Simulation summary

With hybrid DFT (HSE06), we obtain for MgCd3SeSTe2 [Cm] a calculated band gap of 1.71 eV. With hybrid DFT (HSE06), we obtain for Zr8Pt2In3Ga3 [I4/mmm] a calculated band gap of 0.00 eV. With HSE12s, we obtain for ZrPb [Pnma] a calculated band gap of 0.00 eV. Calculations on the (100) surface of NpAsS [P4/nmm] (7.6 Å film) with DFT-PBEsol yield a calculated band gap of 0.00 eV.